Ag2CdGeO3Se (Cm, #8) by r2SCAN -> volume per atom 16.9 Å3/atom
Tl2TaSBr5 (I4mm, #107) by PBEsol -> volume per atom 29.1 Å3/atom
Ta3Ti2W3 (Immm, #71) by r2SCAN -> volume per atom 16.8 Å3/atom
ordered Sr0.5Ca0.5Sn0.5Ge0.5Se2 (P2/m, #10) by r2SCAN -> volume per atom 27.2 Å3/atom
C2H4N2S2 (P21/c), at 3 GPa by r²SCAN+D4 -> volume per atom 10.5 Å3/atom
Sc2TiN3 (Cmcm) by r²SCAN+D3(BJ) -> volume per atom 10.5 Å3/atom
NiAg8In5 (Amm2, #38), under 5 GPa by r2SCAN -> volume per atom 17.7 Å3/atom
HfSn2S6 (C2/m, #12) by MACE-MPA-0+D3(BJ) (machine-learned potential) -> volume per atom 22.0 Å3/atom